Crystal, System, Theory, Remark, Result
amorphous InGaZnO4, "Zn atom (neighbours O at 1.91, 1.97, 2.04 and 2.12 Å; nearest metal Ga at 3.00 Å; 7.98 Å from the defect) at an O vacancy holding one H (charge 0; as H on metal; the missing O was bonded to 3 In and 1 Zn; nearest metals In at 2.1 Å, Zn at 2.3 Å, In at 2.5 Å, In at 2.8 Å and Ga at 3.0 Å)", HSE06 on r2SCAN geometries, a learned potential made the glass; this form is never the stable one in HSE06, local s spin magnetization inside the PAW sphere 0.005 electrons; p contribution to the atom's net spin in its projector augmented-wave (PAW) sphere 0.004 electrons; d spin density integrated over the atom's PAW sphere 0.001 electrons
amorphous InGaO_x (In/Ga = 2/1), "O atom (bonded to 3 In; 2.98 Å from the defect) at an O vacancy holding one H (charge -1; as H on metal; the missing O was bonded to 2 In and 1 Ga; nearest metals In at 1.8 Å, In at 2.2 Å, Ga at 2.9 Å, Ga at 3.2 Å and Ga at 3.2 Å)", LAK on r2SCAN geometries, "such values missed their lab check; a learned potential made the glass; it may ionize in a larger cell; metals trap two of the electrons, and in HSE06 such forms are almost never as stable as charge +1", ¹⁷O quadrupolar coupling constant C_Q 2.61 MHz
CH₃CH₂OH(ads) → CH₃CHOH(ads) + H(ads) on Ir(111) at a F precoverage of 11.6 nm⁻², 1.03 nm² cell, RPBE//rev-vdW-DF2, -, "activation energy from the adsorbed reactant 0.72 eV; reverse E_a relative to isolated adsorbed products 0.51 eV; coverage-induced shift of the transition-state energy from its clean-surface value, both relative to the gas phase -0.83 eV"
single niobium adatom on suspended monolayer HfS₂ (1T polytype) without defects, -, RPBE on r2SCAN+rVV10 geometries, the same calculation in r2SCAN+rVV10 missed its lab check; may not be converged, "maximum binding energy over all sites, relative to the free atom (positive = bound) 4.33 eV; ΔE_TS for atom permeation, referenced to the gas-phase atom -1.52 eV"